First-principles data

compound, system, method, remark, result
amorphous HfO2 with 6.7 OH per nm², "reaction O-H* + Hf(NMe2)4 → O-Hf(NMe2)3* + HNMe2 (Hf(NMe2)4 = tetrakis(dimethylamido)hafnium) at a full inhibitor layer of pivalic acid (bound by tBuCOOH + OH* → C5H9O2* + H2O; 3.3 per nm²), 1.19 nm² cell, gas at 10 Pa", transition-state theory on r2SCAN+rVV10, "not checked against measurements; a surface atom is drawn up, over an unknown barrier; an unconfirmed saddle; one patch of a glass that a learned potential made; with estimated vibrations", "log10(r_net / s⁻¹) per site at 150 °C, competing reactions neglected -28.7; log10(r_net / s⁻¹) per site at 250 °C, competing reactions neglected -24.3; log10(r_net / s⁻¹) per site at 350 °C, competing reactions neglected -21.2"
fluorine incorporated in place of oxygen in a low-density amorphous InGaZnO4 network (mass density 5.24 g/cm³), "O site, pre-defect bonds 1.86/1.89 Å to Zn and 2.05 Å to In, EF = EC, vs. ½F2 and ½O2", DD-PBE0, a learned potential made the glass; not checked against measurements; one site in one model; includes a lasting rearrangement of the glass, defect formation energy E^f[X^q] for q = -1 -0.07 eV
wurtzite Al0.67Sc0.33N doped with 4.17% In on the cation sites, "stress-free, single Al30Sc16In2N48 special quasirandom structure, collective polarization reversal through the hexagonal-BN-like intermediate", DFT (PBEsol), the same calculation in r2SCAN+rVV10 missed its lab check; real films switch at far lower fields, "Ec,int from the path's maximum slope, forward direction 9.7 MV/cm; intrinsic coercive field from the maximum slope of the switching path, backward 10.1 MV/cm"
bare TiN(100) surface, "reaction [C2H5O]* + Ru(dmbd)(CO)3 → [C2H5O]Ru(dmbd)(CO)2* + CO (Ru(dmbd)(CO)3 = tricarbonyl(2,3-dimethylbutadiene)ruthenium) at a full inhibitor layer of ethanol (bound by EtOH → C2H5O* + ½ H2; 6.7 per nm²), 1.78 nm² supercell, gas pressure 10 Pa", transition-state theory on optB88-vdW//r2SCAN+rVV10, "not checked against measurements; from a constrained structure, not a true saddle; with estimated vibrations", log10 of the rate constant from the adsorbed state in s⁻¹ at 250 °C -42.4
unmodified WO3(001) in the monoclinic phase, "ordered monolayer of the thiol C10H5F17S (R-SH → RS* + H*, R = 1H,1H,2H,2H-perfluorodecyl, H* on a surface anion), grafting density 1.84 molecules/nm², 1 per simulation cell", optB88-vdW on rev-vdW-DF2 geometries, "not checked against measurements; protons moved, so the layer isn't quite the equation's product", reaction energy per molecule relative to the uncoated surface and gas-phase molecules (negative = favorable) -2.19 eV
reaction Ir(cod)Cp(g) → Ir(s) + 35/4 C(s) + 17/4 CH4(g), "cod: 1,5-cyclooctadiene", rev-vdW-DF2, "this method missed its lab check, putting depositions too far uphill", "reaction energy without zero-point or thermal corrections -5.72 eV; ΔrG at 200 °C, pi = 1 bar for every gas -8.02 eV; ΔrG at 300 °C, pi = 1 bar for every gas -8.45 eV; ΔrG at 400 °C, pi = 1 bar for every gas -8.87 eV"
near-interface Si dangling bond with three O back-bonds at SiO2/Si(110), "4.3 Å into the amorphous SiO2 from interface 2, total charge 0, reaction: Si• + HF → Si-F + H", r2SCAN+rVV10, "one path at one site in one model; the released atom ends up bonded, not free; may include a change elsewhere in the stack; the reactants have a lower arrangement; not checked against measurements", "EIS − E(DB⁰) − E(HF, gas) -0.09 eV"
amorphous Al2O3 with 7.2×10¹⁴ OH/cm², "reaction O-H* + MoO2Br2 → O-MoO2Br* + HBr at a full inhibitor layer of acetylacetone (enol) (bound by Hacac + OH* → C5H7O2* + H2O; 3.6 per nm²), less one molecule per cell,, 1.11 nm² supercell", r2SCAN+rVV10, an unconfirmed saddle; one patch of a glass that a learned potential made; the slab has a lower form, H–Br distance of the forming or breaking bond in the activated complex 1.83 angstrom; Mo–O distance of the forming or breaking bond in the activated complex 1.90 angstrom; O–H distance of the forming or breaking bond in the activated complex 1.07 angstrom; Mo–Br distance of the forming or breaking bond in the activated complex 3.43 angstrom